## hcp Pt (space group P63/mmc)
PBE+SOC results
remark: doubtful: it includes the strain energy of another functional's geometry
total energy with respect to the face-centered cubic phase: 58.30 meV/atom

## hcp Ag
DFT-PBEsol results
remark: doubtful: it includes the strain energy of another functional's geometry
total energy with respect to the face-centered cubic phase: 3.99 meV/atom